DFT results

Within GGA-PBEsol, Si substituting for N in a sheet of BN (1 in 16) is found to have an energy of substitution of 7.92 eV.
An In-on-Al substitution (InAl) in GaAlO3 (No. 2) (site fraction 1/6) was studied in GGA-PBEsol (remark: doubtful), where its energy of substitution equals 4.11 eV.
A Ta-on-Zr substitution (TaZr) in HfZrMo4 (No. 216) (site fraction 1/4) was studied in GGA-PBEsol, where its energy of substitution equals 0.48 eV.
A K-on-Cs substitution (KCs) in Cs2LiIrC6N6 (No. 225) (site fraction 1/4) was studied in r²SCAN (remark: doubtful: it includes the strain energy of another functional's geometry), where its energy of substitution equals 0.65 eV.
Within rev-vdW-DF2, a Ta-on-Mo substitution (TaMo) in WMoTe4 (No. 187) (site fraction 1/4) is found to have an energy of substitution of -0.08 eV.
Within PET-MAD-S 1.6+D3(BJ) (machine-learned potential), an Al-on-Si substitution (AlSi) (site 1 of 2) in GeSi5N8 (No. 82) (site fraction 1/10) is found to have an energy of substitution of 0.80 eV.
A Sb-on-Si substitution (SbSi) (site 2 of 4) in TiSi4C5 (No. 160) (site fraction 1/16) was studied in GGA-PBEsol, where its energy of substitution equals 3.33 eV.
Within GGA-PBE, a Zn-on-Co substitution (ZnCo) in fluorite-type cobalt disilicide (site fraction 1/8) is found to have an energy of substitution of 2.36 eV.